Computed values

ZnSiN2 (space group R3m)
functional: PBE+D3
softest optical mode frequency at q = 0 (negative if unstable): 154.1 1/cm

WMo3S8 (space group Pmm2), +1.5% biaxial strain in the (010) plane
functional: GFN1-xTB (tight binding)
remark: doubtful: it relaxed to a cell whose proportions differ from the given one's by over 8%
ΔE vs. the undeformed cell: 4.816 meV per atom
average in-plane stress (σ$_{xx}$ + σ$_{yy}$)/2 (tensile > 0): 2.864 GPa

Y2ZnP2Br2 (space group R3m)
functional: r²SCAN
density: 4.002 g/cm3
avg. NN distance r$_{NN}$: 2.555 Å
a: 8.036 Å
c: 20.70 Å
avg. 1NN shell distance (Zn site): 2.334 Å

ordered Ba$_{0.5}$Sr$_{0.5}$TiO$_{3}$ (space group P4/mmm)
functional: r²SCAN
remark: doubtful
directionally averaged hole effective mass (harmonic mean): 1.194 mₑ

VOTe (space group Pmn2$_{1}$), at the lattice parameters of TaOTe
functional: r²SCAN
electronic density of states near the Fermi level (within about 0.2 eV): 0.630 states/eV per atom
near-E$_{F}$ spin polarization: 66.09 %
highest spin moment of any atom: 1.533 Bohr magnetons

CaZrO$_{3}$ (space group Cm), biaxial ε$_{∥}$ = -2.4%, (010) plane
functional: mBJ
calculated minimum direct energy gap: 4.348 eV

NaHg$_{4}$As$_{3}$ (space group P4/mmm)
functional: PBE+D3(BJ)
electronic density of states near the Fermi level (within about 0.2 eV): 0.301 states/eV per atom

Zn2Hg2S2TeSe (space group Pm), -1% biaxial strain in the (001) plane
functional: vdW-DF-cx
calculated band gap: 0.2 eV

ordered Ge$_{1.5}$Si$_{1.5}$N$_{4}$ (space group R3)
functional: GGA-PBEsol
softest optical mode frequency at q = 0 (negative if unstable): 171.5 1/cm

MnFeCo$_{3}$Ni$_{3}$ (space group P4mm), uniaxial [001] strain of +3%
functional: GGA-PBEsol
a: 3.447 Å
c: 7.164 Å
density: 9.047 g/cm3
avg. NN distance r$_{NN}$: 2.437 Å
minimum first-shell coordination distance d$_{min}$ of Mn: 2.437 Å
distance from Mn to its farthest first-shell neighbor: 2.501 Å

AlTaO$_{4}$ (space group P$\bar{4}$m2)
functional: AM05
calculated minimum direct energy gap: 2.921 eV

K$_{2}$PtC$_{2}$ (space group P$\bar{3}$m1)
functional: HSE06@PBE
calculated minimum direct energy gap: 1.743 eV